α″-Cd3As2: calculated and measured properties

Density
- calculated, r2SCAN+rVV10: 6.33 g/cm³
- experiment: 6.25 g/cm³ (D5_9)